First-principles data

Q: What does r2SCAN give for MnRuIrAl (F-43m)?
A: The largest magnetic moment from the spin density integrated over an atomic sphere is 3.43 μ_B.

Task: estimate the r²SCAN + spin-orbit coupling result for Pd3CeK2S6 (Fmmm).
Answer: spin splitting of the valence band 0.00 meV, spin-splitting coefficient αVB 0.00 eV Å, conduction-band spin splitting 0.00 meV and conduction band spin splitting parameter αc 0.00 eV Å

Task: estimate the r2SCAN result for RhCd2F8 (C2/m).
Answer: average volume per atom 13.0 Å^3/atom

Q: What does r²SCAN+rVV10 shifted to the HSE06 gap give for VPbRbS4 (P21/m)?
A: The theoretical optical absorption onset relative to Eg is 0.15 eV, the direct optical absorption onset E_onset at 10 μm⁻¹ is 2.67 eV, the direct contribution to the absorption coefficient at 589 nm is 0.00 per μm and the ideal solar conversion efficiency of a 0.5 micron thick PV cell without phonon-assisted absorption is 10.6 %.

Q: What does r2SCAN give for PdRb2F6 (P63mc)?
A: The bulk modulus B0 is 25 GPa.

Task: estimate the r²SCAN+U result for Zn2CuF6 (P42/mnm).
Answer: n(Cu 3d) per atom summed over filled states 9.1, centre of gravity of the occupied Cu 3d states with respect to the top of the valence band -3.00 eV, n(Zn 3d) per atom summed over filled states 10, centre of gravity of the occupied Zn 3d states with respect to the top of the valence band -3.32 eV, n(F 2p) per atom summed over filled states 5.8 and centre of gravity of the occupied F 2p states with respect to the top of the valence band -3.26 eV

Q: What does r2SCAN give for Zn6Au4Sr (P-6m2)?
A: The interband contribution to ε2 at 0.5 eV is 121, the interband contribution to ε2 at 0.75 eV is 71, the interband contribution to ε2 at 1 eV is 51, the interband contribution to ε2 at 1.25 eV is 40, the interband contribution to ε2 at 1.5 eV is 27 and the interband contribution to ε2 at 2 eV is 14.

Task: estimate the r2SCAN result for In5RhLa3 (P-62m).
Answer: interband contribution to ε2 at 0.5 eV 31, interband contribution to ε2 at 0.75 eV 30, interband contribution to ε2 at 1 eV 26, interband contribution to ε2 at 1.25 eV 33, interband contribution to ε2 at 1.5 eV 27 and interband contribution to ε2 at 2 eV 22

Q: What does r²SCAN+rVV10 give for SnAg2NaCl8 (P2/m)?
A: The electron effective mass for density of states calculations is 6.1 m₀, the 300 K effective density of conduction-band states NC is 3.7e+20 cm⁻³, the energy distance to the next-lowest conduction band with the same spin orientation is 1.60 eV, the hole mass is 9.8 m₀, the effective hole mass for density of states calculations is 11 m₀ and the effective valence band density of states (300 K) is 9.7e+20 cm⁻³.

Q: What does r²SCAN+U give for Mn3Sb(PO4)4 (Pm)?
A: The minimum phosphorus–oxygen bond distance d_min is 1.46 Å, the minimum manganese–oxygen bond distance d_min is 1.85 Å and the minimum antimony–oxygen bond distance d_min is 1.93 Å.

Q: What does r2SCAN give for PtMo (Amm2)?
A: The average volume per atom is 15.2 Å^3/atom.

Task: estimate the r2SCAN result for AuNiZr4 (P4/mcc).
Answer: n(Zr 4d) per atom summed over filled states 3.1, centroid of the occupied Zr 4d PDOS (EF = 0) -1.45 eV, n(Ni 3d) per atom summed over filled states 8.8, centroid of the occupied Ni 3d PDOS (EF = 0) -2.47 eV, n(Au 5d) per atom summed over filled states 9.5 and centroid of the occupied Au 5d PDOS (EF = 0) -5.75 eV

Q: What does r2SCAN give for IrRuLaP2 (P4/nmm)?
A: The La 5d projected DOS at the Fermi level (states/eV per La atom) is 0.37, the La 4f projected DOS at the Fermi level (states/eV per La atom) is 0.049, the Ru 4d projected DOS at the Fermi level (states/eV per Ru atom) is 0.37, the Ir 5d projected DOS at the Fermi level (states/eV per Ir atom) is 0.19 and the P 3p projected DOS at the Fermi level (states/eV per P atom) is 0.16.

Q: What does r²SCAN shifted to the HSE06 gap give for Nd3Si2O8Cl (Pnma)?
A: The refractive index for 589 nm light polarised parallel to the a-axis is 1.82, the index of refraction along b at a wavelength of 589 nm is 1.83 and the nc(589 nm) is 1.84.

Task: estimate the r2SCAN result for Au4Pt3La2 (Fmmm).
Answer: Vzz at the La nucleus 8.78 ×10²¹ V/m², asymmetry parameter of the electric field gradient at La 0.14, absolute value of eQV_zz/h at the lanthanum nucleus 43.7 MHz and highest nuclear quadrupole resonance frequency of lanthanum 9.35 MHz

Q: What does r2SCAN give for PdAg2F5 (C2/c)?
A: The elastic modulus c44 is 15.4 GPa, the elastic modulus c55 is 21.1 GPa, the elastic modulus c66 is 7.4 GPa, the elastic modulus c15 is -2.9 GPa, the elastic modulus c25 is -14.0 GPa and the elastic modulus c35 is -22.6 GPa.

Q: What does r2SCAN give for the 119Sn Mössbauer spectrum of Sn7Mn2Sr3 (Cmmm)?
A: The average isomer shift relative to CaSnO3 or SnO2 is 2.24 mm/s.

Q: What does r2SCAN give for Ca2Ni4GaGe3 (P-4m2)?
A: The DOS at the Fermi level is 0.58 per eV per atom.

Q: What does r2SCAN give for ZnPtCoMn (F-43m)?
A: The magnitude of the Mn spin magnetic moment with spin-orbit coupling is 3.79 μ_B and the magnitude of the Co spin magnetic moment with spin-orbit coupling is 1.69 μ_B.

Task: estimate the r2SCAN result for SnAgGeO5 (C2/c).
Answer: net spin moment 0.00 μB per atom

Q: What does HSE06 give for Tc2SrO8 (R-3)?
A: The theoretical bandgap is 4.65 eV.

Task: estimate the r2SCAN result for Al2Th3 (P4/mbm).
Answer: free-carrier plasma frequency 3.79 eV, rms band velocity at the Fermi level 3.40 ×10⁵ m/s, interconnect figure of merit ρλ 13.1 ×10⁻¹⁶ Ω m², minimum plasma frequency 2.63 eV, maximum Drude plasma frequency 5.41 eV and resistivity–mean free path product along the best axis 7.00 ×10⁻¹⁶ Ω m²

Task: estimate the r2SCAN result for Ni5Ge (Cmme).
Answer: mean atoms-in-molecules (AIM) basin volume for Ni 10.6 Å³ and mean atoms-in-molecules (AIM) basin volume for Ge 12.4 Å³

Q: What does r2SCAN give for SnAlCa2 (P21/m)?
A: The bulk modulus B0 is 41 GPa.